Simulation summary

formula  symmetry  theory  density of states N(E) averaged over approximately E_F ± 0.2 eV [states/eV per atom]
ordered Au3Sn0.5Ge0.5  Pmm2  DFT-PBEsol  0.287